Calculated properties

DD-RSH-CAM predicts that the Ag(Zn) defect in Zn3MgSe4 [P-43m, cubic] (atomically ordered alloy) has a distance from the Ag atom to its nearest neighbour, Se (charge +1) of 2.55 Å, a displacement of the Ag atom from the lattice site (charge +1) of 0.06 Å, a distance from the Ag atom to its nearest neighbour, Se (charge 0) of 2.58 Å, a displacement of the Ag atom from the lattice site (charge 0) of 0.00 Å, a distance from the Ag atom to its nearest neighbour, Se (charge -1) of 2.60 Å and a displacement of the Ag atom from the lattice site (charge -1) of 0.00 Å.